Simulation summary

formula, symmetry, system, theory, calculated band gap [eV]
LiHTe, #26, "(110) face, 3.7 Å film", HSE06, 4.02
YAlSi, #109, "(110) face, 7.2 Å film", SOGGA, 0.00